First-principles data

RPBE ΔSCF on r2SCAN+rVV10 geometries gives a surface N atom (bonded to 4 Ta, and to Ta of the adsorbate; 0.4 Å above the adsorbate-free surface's top heavy atom) beside intact adsorbed Ta(NMe2)5 on clean c-TaN(100) with a distorted structure (adsorbate coverage of 0.65 per nm²) (remark: its lab check passed, but had no case like this; the thin slab distorts; the surface is metastable, as it has a lower form; partly dissociated, with a bond stretched by over 18%; the slab is probably too thin, so it may be 0.4 eV off) a core-level N 1s binding energy (from the Fermi level, calibrated to one measured line) of 397.84 eV and a core-level N 1s binding-energy shift (relative to the substrate's own line) of -0.61 eV.
BEEF-vdW on rev-vdW-DF2 geometries gives an ordered monolayer of the amine C8H19N (R-NH2 → RNH2*, R = octyl) on bare GaN(10-10) (remark: not checked against measurements; a small difference, which magnifies errors; at one density or more, protons moved, so the layer isn't quite the equation's product) a reaction energy per added molecule (on going from 2.43 to 3.04 per nm², negative if favourable) of -3.5 eV and a reaction energy per added molecule (on going from 3.04 to 4.06 per nm², negative if favourable) of -1.3 eV.
HSE06-D3(BJ)//r2SCAN+rVV10 gives the reaction SiCl3* → SiCl2* + Cl* (further dissociation; following Si2Cl6 → SiCl3* + SiCl3*; the grafted Si is bonded to one O of the surface; SiCl3 = trichlorosilyl) on clean (-111) facet of monoclinic HfO2 (1.31 nm² slab cell) (remark: not checked against measurements) an activation barrier of 0.80 eV and a reverse barrier of 0.84 eV.
DFT-HSE06 gives the (In_Ga + v_Ga) complex in beta-gallium(III) oxide (C2/m) (charge -2, spin 1/2, on the Ga site with 4 O at a mean 1.84 Å and the Ga site with 6 O at a mean 2.00 Å, about Cs symmetry, nucleus: In with 6 O at 2.08 to 2.23 Å, part of the defect, 6.8 Å from the atom with the most spin) (remark: the isotropic part lacks core polarization) an isotropic ¹¹⁵In hyperfine coupling a of -0.33 MHz and an axial ¹¹⁵In hyperfine coupling b (A∥ = a + 2b) of 0.04 MHz.
r2SCAN+rVV10 predicts that the short-circuited CoSi2/o-Hf0.5Zr0.5O2/CoSi2 heterostructure (polar Pca2_1 phase, Si-terminated electrodes, all layers (001)-oriented) (8 cation planes thick, ordered alloy, fluorite-type CoSi2 strained to fit the film, abrupt single-domain model, polarization counted from cubic fluorite, with 1/2 O added and 1/2 H added for each outermost cation at its top interface, polarized away from the top interface) (remark: not checked against measurements; the electrode is strained by up to 5.1%; an electrode reconstructed) has an out-of-plane polarization in the film's middle as a share of the bulk's of 85 %.
PBEsol on HSE06 geometries predicts that a Ti_i center in silicon (charge 0, spin 1, about C3v symmetry, nucleus: Si with 4 Si at 2.34 to 2.35 Å, 4.52 Å from the atom with the most spin, mean of 6 alike) (remark: the ground state is unsure) has a net spin on the atom (in its Voronoi cell) of 0.008 electrons.
DFT-r2SCAN gives substitutional Bi on the Ni site in amorphous Ni50Zr50 (avg. over sites) (remark: a learned potential made the glass) a Bader charge of Bi of -1.34 e, a Bader volume of Bi of 28.7 Å³, a magnetic moment of Bi of 0 μB and a distance from Bi to its nearest atom of 2.66 Å.
PBEsol ΔSCF on r2SCAN+rVV10 geometries gives a surface O atom (bonded to 4 La; 0.7 Å below the adsorbate-free surface's top heavy atom) beside reacted SiHMe3 (split into C3H9Si (on O) and H (on La)) on adsorbate-free hexagonal La2O3(0001) (adsorbate coverage of 0.83 per nm²) (remark: its lab check passed, but had no case like this; the substrate's O line converged slowly; other products may be lower; a little less sure, as it converged slowly) a core-level O 1s binding-energy shift (relative to the substrate's own line) of -0.03 eV.
binary-encounter-Bethe (BEB) theory on G0W0 levels//ωB97X-D3(BJ) predicts that gaseous Ir(allyl)(CO)2 (name: (allyl)dicarbonyliridium) (remark: not checked against measurements) has a peak total electron-impact ionization cross section of 21.3 Å² and an electron energy at the peak of the ionization cross section of 77 eV.
DFT-r2SCAN predicts that an O atom (bonded to 1 Ga and 2 Zn; 2.76 Å from the defect) at two interstitial H from a split H2 (charge 0; as one H on metal and a hydroxyl; the metals nearest to either H are Zn at 1.7 Å, Zn at 1.7 Å, Zn at 2.3 Å, Ga at 2.4 Å and Ga at 2.6 Å) in amorphous InGaZnO4 of low density (5.53 g/cm³) (remark: such values missed their lab check; a learned potential made the glass) has a quadrupole coupling C_Q of ¹⁷O of 4.75 MHz and a field-gradient asymmetry η of 0.10.
DFT-HSE06 predicts that the (B_C + O_C) complex in carbon (Fd-3m) (charge -2, spin 1/2, about C1 symmetry, nucleus: O with 1 C at 1.34 Å and 1 B at 1.44 Å, part of the defect, 1.99 Å from the atom with the most spin) has an isotropic ¹⁷O hyperfine coupling a of -99.5 MHz, an axial ¹⁷O hyperfine coupling b (A∥ = a + 2b) of -19.7 MHz, a quadrupole coupling eQVzz/h of ¹⁷O of -10.6 MHz, a field-gradient asymmetry η of 0.55, a net spin on the atom (in its Voronoi cell) of 0.122 electrons and a net s spin on the atom (in its PAW sphere) of 0.011 electrons.
DFT-r2SCAN predicts that an O atom (bonded to 1 In and 3 Ga; 3.94 Å from the defect) at interstitial H (charge -1; as a hydroxyl; nearest metals Ga at 2.3 Å, In at 2.7 Å, In at 2.8 Å, In at 3.1 Å and Ga at 3.2 Å) in amorphous In-Ga-Zn oxide (In:Ga:Zn = 2:3:1) (remark: not checked against measurements; a learned potential made the glass; it may ionize in a larger cell; metals trap two of the electrons, and in HSE06 such forms are almost never as stable as charge +1; without the cell's charged background, about 0.2 eV higher per unit of positive charge; with the core hole its sign may differ) has an initial-state O 1s binding-energy shift (relative to its element's mean in the defect-free film) of 0.44 eV and an initial-state O 1s binding-energy shift (relative to the same atom without the defect) of 0.14 eV.
PBEsol on HSE06 geometries predicts that a Zr_Al center in aluminum nitride (charge 0, spin 1/2, about Cs symmetry, nucleus: Al with 4 N at 1.85 to 1.90 Å, 3.25 Å from the atom with the most spin, mean of 2 alike) has a quadrupole coupling eQVzz/h of ²⁷Al of 2.30 MHz and a net spin on the atom (in its Voronoi cell) of 0.012 electrons.
PBEsol on r2SCAN+rVV10 geometries gives ferroelectric orthorhombic (Pca2_1) Hf0.5Zr0.5O2(111) sandwiched between short-circuited Rh(111) electrodes (6 cation planes thick, ordered alloy, fcc Rh strained to fit the film, abrupt single-domain model, polarization counted from cubic fluorite, with 1/2 N added for each outermost cation at its top interface, at the top electrode) (remark: the same calculation in r2SCAN+rVV10 missed its lab check; includes any change in the interface's bonding) a change in the electron barrier on polarization switching (pointing away from the electrode minus toward it) of 0.32 eV.
r2SCAN on r2SCAN+rVV10 geometries gives the reaction As-Se + HF → As-F + H-Se of one molecule with one As-Se bond in amorphous As2Se3 (at one 2.41 Å bond picked for a low transition state, with the attacked As bonded to 3 Se, and the leaving Se to 2 As at an angle of 89° to the bond) (remark: not checked against measurements; a learned potential made the glass) an energy of the molecule beside the bond before it reacts (relative to the free gas and the empty glass) of -0.32 eV.
DFT-r2SCAN gives the 11 O atoms (those within 4 Å of the defect) at an O vacancy holding one H (charge +1; as H on metal; the missing O was bonded to 2 In and 2 Zn; nearest metals Zn at 1.5 Å, In at 2.2 Å, In at 2.3 Å, Zn at 2.3 Å and Zn at 3.4 Å) in non-crystalline In–Ga–Zn oxide with [In]:[Ga]:[Zn] = 3:1:1 (remark: not checked against measurements; a learned potential made the glass; without the cell's charged background, about 0.2 eV higher per unit of positive charge) a mean initial-state O 1s binding-energy shift (relative to the same atoms without the defect) of -0.17 eV.
PBEsol ΔSCF on r2SCAN+rVV10 geometries gives a surface Zn atom (bonded to 3 O, and to F of the adsorbate; 0.1 Å above the adsorbate-free surface's top heavy atom; one of 2 alike) beside the adsorbed product of the step WF6 → WF5* + F* on clean wurtzite ZnO(10-10) (adsorbate coverage of 0.75 per nm²) (remark: its lab check passed, but had no case like this; the product may have lower forms) a core-level Zn 2p3/2 binding-energy shift (relative to the substrate's own line) of 0.71 eV.
rev-vdW-DF2 predicts that NH2 on acac-precovered Mo(110) (1.7 acac/nm²) (1.75 nm² cell, acac: acetylacetonate) (remark: the search may have missed a lower arrangement of the layer) has a net Bader charge on the adsorbate of -0.49 e, a work function change on adsorption of -0.10 eV and a highest harmonic wavenumber of the adsorbate of 3411 cm-1.
rev-vdW-DF2 gives H2 on the Al-terminated (10-11) surface of Ni2Al3 (remark: this method missed its lab check) an adsorption energy (negative if bound) of -0.05 eV.
r2SCAN on r2SCAN+rVV10 geometries gives a C atom (in a molecule with no bond to the surface; bonded to 3 H and Al; one of 3 alike) of intact adsorbed Al2Me6 on hydroxylated α-Al2O3(0001), with 15.3 bridging OH per nm² (coverage 0.73 per nm²) (remark: partly dissociated, with a bond stretched by over 18%) a Bader charge of C (ground state) of -0.68 e, a Bader charge of C (with the core hole, counting its charge) of -1.34 e, an adsorbate's gain of Bader electrons with the core hole (which overstates the charge transfer) of 0.07 and a range of the initial-state C 1s shifts over the like atoms (highest less lowest) of 0.39 eV.
HSE06 on r2SCAN geometries predicts that an O atom (bonded to 1 In, 1 Ga and 2 Zn; 3.04 Å from the defect) at an O vacancy holding two H (charge 0; as two H on metals; the missing O was bonded to 1 Ga and 3 Zn; nearest metals Ga at 1.6 Å, Zn at 2.1 Å, Zn at 2.2 Å, Zn at 2.7 Å and Zn at 3.4 Å) in non-crystalline In–Ga–Zn oxide with [In]:[Ga]:[Zn] = 1:3:6 (remark: such values missed their lab check; a learned potential made the glass; the sign means little, as η is near 1) has a quadrupole coupling C_Q of ¹⁷O of 2.77 MHz.
BEEF-vdW on rev-vdW-DF2 geometries gives an ordered monolayer of the aminosilane C10H16F9NSi (O-H* + R-SiMe2(NMe2) → O-SiMe2R* + HNMe2, R = 1H,1H,2H,2H-perfluorohexyl) on (0001) face of 4H-SiC fully covered with OH, one on each surface Si atom (packing density 3.05 molecules/nm², 1 per supercell) (remark: not checked against measurements; on the hexagonally stacked one of this polytype's two terraces) a reaction energy per molecule (from the uncoated surface and the gas, negative if favourable) of -0.32 eV.
rev-vdW-DF2 predicts that CHCCHCHCC on the Al-terminated (110) surface of D0₂₃ ZrAl3 (remark: this method missed its lab check) has a formation energy (against CH4(g) and H2(g)) of 7.71 eV.
DFT-HSE06 predicts that a Sb_Zn center in ordered Mg0.5Zn0.5O (Pmc21) (ordered alloy) (remark: the host's gap may be too narrow) has a transition level above valence band (+3/+1) of 1.91 eV and a transition level below conduction band (+3/+1) of 1.95 eV.